DFT results

SrP2O6 in C2 (compare: structure) was studied in RPBE against the same structure, where its RPBE energy relative to the lower-energy structure reported for its trial equals 34 meV/atom. CaSiB2O6 in P1 was studied in r2SCAN meta-GGA, where its calculated Eg equals 5.95 eV.